We ran vdW-DF-cx on Y4S3O4 in Amm2 and found that its electron effective mass m* is 0.37 m0.
When bcc Ag is calculated with SCC-DFTB (tight binding), the density of states N(E) averaged over approximately E_F ± 0.2 eV is 0.350 states/eV per atom and the average v_F is 11.52 10⁵ m/s.